SnIrNb6 (space group Pm-3, No. 200) by optB88-vdW → theoretical band-gap energy 0.00 eV
InAgCuCa (space group F-43m, No. 216) by HSE06 → min. optical phonon freq. at Γ (imag. as negative) 66.30 cm^-1
CoFe5 (space group P-62m, No. 189) by EAM (force field) → maximum zone-centre phonon frequency ω_max of the modelled cell 271.4 cm^-1, mixing energy relative to Co and Fe in the P63/mmc structure -1.898 meV per atom
Ag3Cu (space group Pm-3m, No. 221) by WC → bulk elastic modulus 130 GPa
PS2 (space group C2) by HSE06+D3(BJ) → theoretical band-gap energy 2.67 eV
B2NAs (space group P-4m2), at 2.5 GPa by GGA-PBEsol → atomic volume 9.3 A^3/atom
YAu3B2 (space group P6/mmm), on the lattice of YIr3B2 by LDA → theoretical band-gap energy 0.00 eV
In4NSb2As (space group Pm, No. 6) by GGA-PBEsol → speed of sound (longitudinal, polycrystalline) 3.756 km/s, transverse sound velocity v_t of the polycrystalline aggregate 1.946 km/s, Debye temperature Θ_D from the average sound velocity 216.1 K
TiVAl2 (space group P4/mmm) by r²SCAN → e-ph resistivity at 300 K (I ∥ ab) 17.68 μΩ-cm, e-ph resistivity at 300 K (I ∥ c) 17.61 μΩ-cm, dimensionless electron–phonon coupling λ_el-ph 0.323, electron mean free path at 300 K 6.971 nm
AuTa (space group P4/mmm, No. 123) by rMS-RPBEl → atomic volume 17.1 A^3/atom
Fe4ZrMg (space group F-43m, No. 216) by r²SCAN (remark: without LO-TO splitting) → ω_max(Γ) 304 cm^-1
SeTe2 (space group P1), -0.5% biaxial strain in the (001) plane by LDA (remark: without LO-TO splitting) → ω_max(Γ) 161 cm^-1